Calculations on orthorhombic NdYGe2 [No. 31] with r2SCAN yield a rigidity modulus of 58 GPa and a Young's modulus E of 140 GPa.